## As$_{2}$Se$_{3}$, two-dimensional structure
PBEsol results
lowest zone-center optical phonon frequency (negative if imaginary): 48.68 cm⁻¹

## Cu$_{2}$ZnZrSe$_{4}$ [Ama2]
r²SCAN results
theoretical density: 5.821 g/cm^3
mean NN distance: 2.425 Å
a: 7.965 Å
lattice parameter b: 8.922 Å
unit-cell edge length c: 9.629 Å

## BeSe [P6$_{3}$/mmc]
HISS results
average volume per atom: 14.6 Å³ per atom

## LiIrS$_{2}$ [P$\bar{3}$m1]
r²SCAN results
harmonic mean of the directional hole effective masses: 0.774 m_e
Hill-averaged shear modulus G$_{H}$: 46.46 GPa
E$_{VRH}$: 117.1 GPa
elastic constant C$_{11}$: 211.0 GPa
elastic constant C$_{12}$: 66.44 GPa